Simulation summary

* Li3UO4 [I4/mmm], (100) surface, 6.7 Å film: PBEsol+U net spin moment 0.12 μB/atom
* Rh$_2$Ni$_3$, (001)-oriented film, around 13 Å thick, {110} surface in the parent cubic setting, substitutional Cu on the outermost Ni sites: r2SCAN net spin moment 0.71 μB/atom
* Fe$_5$Ni$_6$Ge(001) slab [Immm, No. 71], 5.2 Å thick layer: PBEsol net spin moment 1.44 μB/atom
* FePt8, (100) film, about 8 Å thick ({110} on the underlying cubic axes), with Ag for the outermost Pt: HSE06 net spin moment 0.54 μB/atom